AgO (#131) was studied in GGA-PBEsol, where its electronic density of states near the Fermi level (within about 0.4 eV) equals 0.480 states/eV per atom.